TiTaCo$_2$Al$_4$ (Pmm2, No. 25), (010) plane strained biaxially by +1.5%
functional: revTPSS
electronic density of states near the Fermi level (within about 0.2 eV): 0.452 states/eV per atom

La2Ir4GeSi3 (P-4m2)
functional: AM05
remark: doubtful
electronic density of states near the Fermi level (within about 0.2 eV): 0.577 states/eV per atom